Task: estimate the r2SCAN meta-GGA result for Mo₃N₄ in P321.
Answer: density 7.66 g/cm³, cohesive energy 5.60 eV/atom and states at Fermi level 0.36 per eV per atom

Task: estimate the r²SCAN+rVV10 result for Y₃NTe₃ in Imm2.
Answer: shear modulus 13 GPa and Young's modulus 35 GPa